{"formula": "reaction W(C6H6)2(g) + 12 N2O(g) → W(s) + C6H6(g) + 6 CO2(g) + 3 H2(g) + 12 N2(g)", "xc": "RPBE//rev-vdW-DF2", "remark": "this method missed its lab check, putting depositions too far uphill", "reaction energy (electronic) [eV]": -30.83, "free energy change of the reaction at 200 °C, 1 bar of each gas [eV]": -38.01, "free energy change of the reaction at 300 °C, 1 bar of each gas [eV]": -39.30, "free energy change of the reaction at 400 °C, 1 bar of each gas [eV]": -40.61}
{"formula": "HfAl2O5 (amorphous)", "case": "reaction Hf-O + NH3 → Hf-NH2 + H-O of one molecule with one Hf-O bond, one typical reaction site, bond length 2 Å, first shell of the attacked Hf: 7 O, of the leaving O: 1 Al and 2 Hf at 103° and 121° to the bond", "xc": "r2SCAN on r2SCAN+rVV10 geometries", "remark": "barely checked against measurements; a learned potential made the glass; other bonds change too; probably about 0.2 eV too low, to judge by coupled cluster on molecules; the search is unsure in glasses with a metal; the attacked bond doesn't fully break", "TS energy (relative to the isolated molecule and bare glass) [eV]": 2.73, "Ea (from the molecule's lowest state next to the bond) [eV]": 1.73}
{"formula": "hydroxylated m-ZrO2(001) (7.5 bridging OH/nm²) after adsorption of 7.5 HF/nm²", "case": "reaction HF(g) → HF(surface, split or whole), 1.07 nm² supercell", "xc": "RPA@PBEsol//r2SCAN+rVV10", "remark": "not checked against measurements; a rebuilt layer, which a real surface needn't reach", "average ΔE of reaction over the coverage range from zero to the present coverage [eV]": -1.27}
{"formula": "gas-phase protolysis Cu(dmap)2 + N2H4 → Cu(NH2NH)(dmap) + Hdmap", "case": "Hdmap: 1-dimethylamino-2-propanol, dmap: 1-dimethylamino-2-propoxide", "xc": "transition-state theory with Eckart tunneling on PBE0-D3(BJ)//ωB97X-D3(BJ)", "remark": "the same calculation in ωB97M-V missed its lab check on rates", "log10 k_HPL at 100 °C (k in cm³/molecule/s)": -19.7, "log10 k_HPL at 200 °C (k in cm³/molecule/s)": -18.0, "log10 k_HPL at 300 °C (k in cm³/molecule/s)": -17.4, "log10 k_HPL at 400 °C (k in cm³/molecule/s)": -17.0}